{"formula": "TiTa₂NbC₄", "sg": "P4/mmm, tetragonal", "case": "V_C⁰ (next to 1 Nb, 4 Ta and 1 Ti), 32 atoms/cell", "xc": "GGA-PBEsol", "DOS within ~0.4 eV of EF [states/eV per atom]": 0.336}
{"formula": "W6Ag", "sg": "R-3", "xc": "GGA-PBEsol", "remark": "without LO-TO splitting", "highest Γ-point phonon frequency [cm⁻¹]": 197}
{"formula": "Ba₅Hf₄S₁₃", "sg": "I4/mmm, tetragonal", "case": "Pb_Ba (site 2 of 3), on 1 of 10 sublattice sites", "xc": "r²SCAN", "remark": "doubtful: the result may have an error that comes from the set-up or the analysis", "average distance from the dopant site to its 12 nearest neighbors [angstrom]": 3.512}
{"formula": "YHf₂Ni₉", "sg": "C2/m, monoclinic", "xc": "HSE", "DOS within ~0.4 eV of EF [states/eV per atom]": 0.572}
{"formula": "AlGaSb2O8", "sg": "Cm", "xc": "GGA-PBEsol", "ΔE_mix vs. C2/m GaSbO₄ and C2/m AlSbO₄ [meV/atom]": 3.164}
{"formula": "Nb8Au", "sg": "I4/mmm", "case": "(100) surface, 14.5 Å film", "xc": "SOGGA", "remark": "doubtful: it includes the strain energy of another functional's geometry", "surface energy per unit area [J m-2]": 3.2}
{"formula": "Ba₇Al₁₃", "sg": "P3̄m1, trigonal", "case": "K_Ba (site 2 of 4), on 1 of 14 sublattice sites", "xc": "N12", "DOS within ~0.4 eV of EF [states/eV per atom]": 0.471}
{"formula": "YMoN3", "sg": "Pmc21", "xc": "GGA-PBEsol", "compression modulus [GPa]": 152}
{"formula": "LiAlSe2", "sg": "I-42d", "case": "(110) surface, 8.3 Å film", "xc": "GGA-PBEsol", "valence band maximum below the vacuum level [eV]": 6.1}
{"formula": "ScInTe₃", "sg": "Cmc2₁, orthorhombic", "case": "2D sheet, 1 layer thick", "xc": "DFT-LDA", "valence band maximum below the vacuum level [eV]": 5.3}
{"formula": "Cd4La3GdPd8", "sg": "R-3m", "xc": "GGA-PBEsol", "remark": "doubtful: the cell and its end members may not have kept one structure", "ΔE_mix vs. R3̄m CdLaPd₂ and R3̄m CdGdPd₂ [meV/atom]": 10.92}
{"formula": "HfTaSi", "case": "film, in (100) orientation,, ~11 Å thick, indexed on the ordered crystal's axes, outermost Ta replaced by Mo", "xc": "HSE", "vacuum work function [eV]": 4.2}
{"formula": "In₃Ga₅Se₄S₄", "sg": "P1, triclinic", "xc": "r²SCAN+D3(BJ)", "unit cell dimension a [angstrom]": 3.771, "length of lattice vector b [angstrom]": 6.555, "c lattice constant [angstrom]": 16.53}
{"formula": "Ta₄TiC₅", "sg": "Immm, orthorhombic", "case": "(0 1 0) facet, 8.8 Å thick film", "xc": "GGA-PBEsol", "DOS within ~0.2 eV of EF [states/eV per atom]": 0.311}
{"formula": "Sc₂RuZn₄", "sg": "P4/nmm, tetragonal", "case": "(1 0 0) facet, 13.4 Å thick film", "xc": "GGA-PBEsol", "surface energy per unit area [J m-2]": 1.7}
{"formula": "BaPt₂GeBi", "sg": "P2₁/m, monoclinic", "xc": "GGA-PBEsol", "average volume per atom [Å³/atom]": 23}
{"formula": "Ca₂TeCl₂", "sg": "P3̄m1, trigonal", "xc": "DFT-LDA", "elastic Debye temperature θD [K]": 270.2}
{"formula": "CoPtAl₂", "sg": "P4/mmm, tetragonal", "xc": "MS1", "DOS within ~0.4 eV of EF [states/eV per atom]": 0.309}
{"formula": "Ga6N2P3As", "sg": "P3m1", "case": "Se substituting for As, 1 in 4", "xc": "HSE", "calculated energy gap between occupied and unoccupied states [eV]": 0.000}
{"formula": "Ti₃MoPt", "sg": "Cmcm, orthorhombic", "case": "(0 1 0) facet, 7.9 Å thick film", "xc": "HSE", "remark": "doubtful: it includes the strain energy of another functional's geometry", "surface energy per unit area [J m-2]": 2.3}
{"formula": "Sc₄AsBi₃", "sg": "Cmmm, orthorhombic", "xc": "HSE", "DOS within ~0.4 eV of EF [states/eV per atom]": 0.141}
{"formula": "K₂CuIrH₆", "sg": "P3̄m1, trigonal", "case": "(112̄0) facet, 5.6 Å thick film", "xc": "r²SCAN", "surface energy per unit area [J m-2]": 0.3}
{"formula": "CaNiGa₄", "sg": "Pmma, orthorhombic", "xc": "GGA-PBEsol", "DOS within ~0.4 eV of EF [states/eV per atom]": 0.318}
{"formula": "Ga8P5As3", "sg": "P3m1", "case": "neutral P-on-Ga antisite (site 3 of 8), 48-atom cell", "xc": "GGA-PBEsol", "calculated energy gap between occupied and unoccupied states [eV]": 0.020}